First-principles data

## MnRhTaO6 (P4_2nm)
r2SCAN+U results
average manganese spin moment with its induced spin polarisation included: 3 Bohr magnetons